Formula & Space group & Case & Method & Result & measured \\
\hline
ordered In0.5Al0.5As0.5Sb0.5 & #25 & ε_biax = +1.5% in the (100) plane, all other strains zero & PBE & softest optical mode frequency at q = 0 (negative if unstable) 59.72 1/cm & - \\
α-GaN & - & - & PBEsol & calculated lowest direct band-gap energy E_dir 1.901 eV & band gap = 3.39 eV (wurtzite, 298 K) \\
Sn2NbS6 & #164 & - & rVV10 & unit cell dimension a 3.635 Å; c 17.58 Å; crystallographic density Dx 4.313 g/cm³; mean distance to the closest neighbouring atom 2.580 Å; shortest Nb–X distance (X in the first shell) 2.550 Å; maximum first-shell bond length around niobium 2.550 Å & - \\
InSe & - & freestanding sheet, +1.6% in-plane uniaxial strain perpendicular to the shortest lattice vector & PBE & mean distance to the closest neighbouring atom 2.686 Å; vertical distance between the top and bottom atoms 5.350 Å; shortest Se–X distance (X in the first shell) 2.686 Å; maximum first-shell bond length around selenium 2.696 Å; in-plane strain perpendicular to the loading direction -0.410 % & - \\